{"compound": "SnNb2O7 (tin niobium oxide)", "space_group": "#15", "system": "(11-1) surface plane", "method": "r2SCAN", "surface energy [J/m2]": 1.01}
{"compound": "SrNd3Os4Si12 (strontium neodymium osmium silicide)", "space_group": "#44", "system": "(213) surface plane", "method": "r2SCAN", "surface energy [J/m2]": 1.44}
{"compound": "Y2HfN3", "space_group": "Immm", "system": "(010) surface", "method": "r2SCAN", "surface energy [J/m2]": 1.25}
{"compound": "scandium aluminate (ScAlO3)", "space_group": "#194", "system": "(21-30) surface plane", "method": "r2SCAN", "surface energy [J/m2]": 1.41}
{"compound": "WNiBe", "space_group": "Imma", "system": "(031) surface, no spin", "method": "r2SCAN", "surface energy [J/m2]": 3.32}
{"compound": "Zr3Nb2MnGe3 (zirconium niobium manganese germanide)", "space_group": "#71", "system": "(132) surface plane", "method": "r2SCAN", "surface energy [J/m2]": 1.76}
{"compound": "Tl2GeO3", "space_group": "#36", "system": "(010) surface plane", "method": "r2SCAN", "surface energy [J/m2]": 0.23}
{"compound": "La6Cu5Sb8", "space_group": "I-4", "system": "(103) surface", "method": "PBEsol", "surface energy [J/m2]": 1.00}
{"compound": "YAuTe2 (yttrium gold telluride)", "space_group": "#156", "system": "(01-12) surface plane", "method": "r2SCAN", "surface energy [J/m2]": 0.18}
{"compound": "InAlSe3 (indium aluminum selenide)", "space_group": "#9", "system": "(100) surface plane", "method": "r2SCAN", "remark": "may be polar", "surface energy [J/m2]": 0.37}
{"compound": "Zr21S8 (zirconium sulfide)", "space_group": "#87", "system": "(001) surface plane", "method": "r2SCAN", "surface energy [J/m2]": 1.66}
{"compound": "SrCa4O4(O2)", "space_group": "#139", "system": "(001) surface plane", "method": "r2SCAN", "surface energy [J/m2]": 0.38}
{"compound": "TiVC (titanium vanadium carbide)", "space_group": "#166", "system": "(10-17) surface plane", "method": "r2SCAN", "surface energy [J/m2]": 2.11}
{"compound": "AcNi2As2 (actinium nickel arsenide)", "space_group": "#139", "system": "(102) surface plane, non-spin-polarized", "method": "r2SCAN", "surface energy [J/m2]": 0.82}
{"compound": "In8As7NS32", "space_group": "#81", "system": "(001) surface plane", "method": "r²SCAN+rVV10", "surface energy [J/m2]": 0.42}
{"compound": "BGSe (BaGa4Se7)", "space_group": "#7", "system": "(012) surface plane", "method": "r²SCAN+rVV10", "remark": "perhaps lowered by a distortion", "surface energy [J/m2]": 0.54}